Simulation summary

Gd₂NiRh (Pmc2₁, orthorhombic) by DFT (r2SCAN) (remark: the magnetic order is undecided) => magnetic moment 3.6 μB per atom
LiTi₂O₄ (C2/m, monoclinic) by DFT (r2SCAN) => magnetic moment 0.0 μB per atom
Sc₃₂CuSb₃₁ (Im3̄m, cubic) by DFT (r2SCAN) => magnetic moment 0.2 μB per atom
BaNb2O6 (Pbam) by DFT (r2SCAN) => magnetic moment 0.0 μB per atom
half-Heusler HfCoBi by DFT (r2SCAN) => magnetic moment 0.0 μB per atom
Mg₃₁CrO₃₂ (P4/mmm, tetragonal) by r2SCAN0 (remark: the magnetic order is undecided) => magnetic moment 0.1 μB per atom
Ba₂MoO₄ (I4/mmm, tetragonal) by DFT (r2SCAN) => magnetic moment 0.0 μB per atom
YRhSi2 (Cmcm) by DFT (r2SCAN) => magnetic moment 0.0 μB per atom
Ba₂Ga (I4/mmm, tetragonal) by vdW-DF3-opt2 => magnetic moment 0.0 μB per atom
TiMoIr₆ (Fm3̄m, cubic) by DFT (r2SCAN) => magnetic moment 0.0 μB per atom
Au₄Tl₃Sn₄ (Immm, orthorhombic) by DFT (r2SCAN) => magnetic moment 0.0 μB per atom
Sr2CuO4 (I4/mmm) by r2SCAN+rVV10 => magnetic moment 0.0 μB per atom
NaTi(CO₃)(PO₄) (P2₁, monoclinic) by r2SCAN+rVV10 => magnetic moment 0.0 μB per atom
Ag₂ZrTe₃ (C2/m, monoclinic) by r2SCAN+rVV10 => magnetic moment 0.0 μB per atom
Cu₂BeSiTe₄ (I4̄, tetragonal) by hybrid DFT (HSE06) => magnetic moment 0.0 μB per atom
HfTa₂Te₆ (P3̄1m, trigonal) by r2SCAN+D4 => magnetic moment 0.0 μB per atom
Ag₈Sn₃RuTe₄S₈ (Fmm2, orthorhombic) by r2SCAN+rVV10 => magnetic moment 0.0 μB per atom
ZrCoZn (Imma, orthorhombic) by DFT (r2SCAN) => magnetic moment 0.3 μB per atom
GeTe₂ (germanium ditelluride) (I4/mcm, tetragonal) by r2SCAN+rVV10 => magnetic moment 0.0 μB per atom
Ti₆Co₅Cu (Immm, orthorhombic) by DFT (r2SCAN) => magnetic moment 0.3 μB per atom
TaTe₅ (Cmcm, orthorhombic) by vdW-DF3-opt2 => magnetic moment 0.0 μB per atom
Gd3Ir2In4 (P-6) by DFT (r2SCAN) => magnetic moment 2.4 μB per atom
Tl₂Ca₃Cl₈ (R3̄m, rhombohedral) by DFT (r2SCAN) => magnetic moment 0.0 μB per atom
Hf₈N₅ (P4̄m2, tetragonal) by DFT (r2SCAN) => magnetic moment 0.0 μB per atom